Simulation summary

rev-vdW-DF2 predicts that the reaction Hf(N(CH3)2)2(NH2)(Cp)* → Hf(HN(CH3)2)(N(CH3)2)Cp(NH)* on Hf/N-terminated HfN(100) (remark: a much lower path may exist) has a N-H bond length in the transition state (breaking bond) of 1.29 Å, a N-H separation at the saddle point for the nascent bond of 1.36 Å, a magnitude of the TS imaginary frequency with the slab atoms held fixed of 1289 cm⁻¹, a net Bader charge of the adsorbate at the transition state of -1.04 e and a ZPE correction to the forward barrier of -0.24 eV.